DFT results

Formula	Symmetry	Method	Remark	Enthalpy of mixing ΔH_mix from the I4/mcm end members SrRuO₃ and SrSnO₃ [meV per atom]
Sr₂SnRuO₆	I4/m	GGA-PBE	not the ground state; doubtful: the cell and its end members may not have kept one structure	45.69